First-principles data

- α-aluminium oxide, missing Al atom next to a Hf-for-Al substitution, charge +2, spin 2, about C1 symmetry, nucleus: O with 3 Al at 1.89 to 1.96 Å, 3.22 Å from the atom with the most spin: HSE06 hybrid DFT (remark: the ground state is unsure) integrated p spin density inside the atomic PAW sphere 0.657 electrons
- gaseous TeS2, name: tellurium disulfide: binary-encounter-Bethe (BEB) theory on G0W0 levels//ωB97X-D3(BJ) (remark: this method missed its lab check) peak electron-impact TICS 13.4 Å²